Simulation summary

According to PBEsol on HSE06 geometries, B on Si's site next to Ge on Si's site in alpha-quartz SiO2 (space group P3221) (charge 0, spin 1/2, about C1 symmetry, nucleus: O with 1 Ge at 1.77 Å, with the most spin) has an isotropic ¹⁷O hyperfine coupling a of -18.6 MHz, an axial ¹⁷O hyperfine coupling b (A∥ = a + 2b) of -120 MHz, a quadrupole coupling eQVzz/h of ¹⁷O of -12.3 MHz and a net spin on the atom (in its Voronoi cell) of 0.839 electrons.
At the DFT-HSE06 level, a molybdenum substitutional on hafnium in monoclinic HfO2 (space group P21/c, no. 14) (charge -1, spin 3/2, about C1 symmetry, nucleus: O with 3 Hf at 2.12 to 2.24 Å and 1 Mo at 2.23 Å, 2.23 Å from the atom with the most spin) shows an isotropic ¹⁷O hyperfine coupling a of -3.85 MHz, an axial ¹⁷O hyperfine coupling b (A∥ = a + 2b) of 1.28 MHz, a quadrupole coupling eQVzz/h of ¹⁷O of -0.71 MHz, a field-gradient asymmetry η of 0.81, a net spin on the atom (in its Voronoi cell) of 0.060 electrons and a net s spin on the atom (in its PAW sphere) of 0.001 electrons.